DFT results

DFT-HSE06 run on K2HfBr6 (space group I4/m) finished: calculated minimum vertical gap between the valence and conduction bands = 4.44 eV
G0W0@r2SCAN, before the exciton run on double perovskite Ca3TeO6 finished: calculated G₀W₀ quasiparticle gap (excitonic effects neglected) = 6.30 eV
DFT-r2SCAN run on CsMo2Cl7 (space group P21/m) finished: max. atomic moment = 1.69 μB, Js = 0.00 T
DFT-r2SCAN run on GdH3 (space group P63/mmc) finished: max. atomic moment = 6.81 μB, Js = 0.00 T, Fermi-level spin polarization magnitude = 0.0 %, ferromagnetic stabilization energy relative to the lowest competing magnetic order = -1 meV per magnetic atom
DFT-r2SCAN run on Al3O4F (space group Cc) finished: E_form = -3.3 eV atom⁻¹
DFT-r2SCAN run on Zr5SnSb3 (space group Cmcm) finished: calculated bandgap energy = 0.0 eV
DFT-r2SCAN run on Nb3P7 (space group Cm) finished: ρ = 5.12 g/cm^3, decomposition energy ΔEd (compound minus competing phases) = 10 meV/atom, cohesive energy = 4.98 eV atom⁻¹, total density of states (TDOS) at EF = 0.11 per eV per atom
r2SCAN+rVV10 run on PH3S (space group P-1) finished: ρ = 1.51 g/cm^3, decomposition energy ΔEd (compound minus competing phases) = 33 meV/atom, cohesive energy = 2.81 eV atom⁻¹
DFT-r2SCAN run on Zr2Cd4O (space group P-3m1) finished: shear modulus μ = 35 GPa, Young modulus = 91 GPa
DFT-r2SCAN run on BaMo3Bi3 (space group P63/m) finished: ρ = 8.94 g/cm^3, decomposition energy ΔEd (compound minus competing phases) = 143 meV/atom, cohesive energy = 3.88 eV atom⁻¹, total density of states (TDOS) at EF = 0.66 per eV per atom
DFT-HSE06 run on RbHgBi (space group P63/mmc) finished: net magnetization = 0.0 Bohr magnetons per atom
r2SCAN+D4 run on Ag2Se (space group Pbcm) finished: ρ = 7.72 g/cm^3 [lab value: Ag2Se (orthorhombic, P212121): density 8.2 g/cm³]
an optimally tuned hybrid (PBE-based, with a spin-orbit correction) run on MgHfO3 (space group R3c) finished: calculated difference between the minimum direct gap and the fundamental gap with the optimally tuned hybrid functional = 0.00 eV
DFT-r2SCAN run on KScOCl2 (space group P4/mmm) finished: net magnetization = 0.0 Bohr magnetons per atom
r2SCAN+rVV10 run on K2UCl6 (space group I4/mmm) finished: calculated minimum vertical gap between the valence and conduction bands = 0.93 eV
r2SCAN+rVV10 run on HgTaOF4 (space group C2) finished: net magnetization = 0.0 Bohr magnetons per atom
DFT-HSE06 run on Pb3Cl5F (space group Imm2) finished: E_form = -1.4 eV atom⁻¹
DFT-r2SCAN run on Zr2Ir6B (space group Fm-3m) finished: bulk modulus B = 291 GPa
r2SCAN+U run on AlMoO4 (space group C2/m) finished: ρ = 4.47 g/cm^3
DFT-PBE run on Cs2HgS2 (space group I4/mmm) finished: ρ = 3.94 g/cm^3, decomposition energy ΔEd (compound minus competing phases) = -113 meV/atom, cohesive energy = 2.45 eV atom⁻¹
DFT-PBE run on ZrFeB (space group P4/nmm) finished: net magnetization = 0.4 Bohr magnetons per atom
r2SCAN+U run on Li5Mn4O10 (space group P1) finished: ρ = 4.10 g/cm^3, decomposition energy ΔEd (compound minus competing phases) = 25 meV/atom
DFT-HSE06 run on rock-salt LiBr (space group Fm-3m) finished: calculated bandgap energy = 6.2 eV [lab value: band gap 7.6 eV (rock salt, mostly low-temperature values)]
r2SCAN+U run on FeMoO5 (space group P-1) finished: volume per atom = 13 Å3/atom